Calculated properties

## InAl4P4As (space group Imm2)
r2SCAN meta-GGA results
calculated electronic band gap: 1.60 eV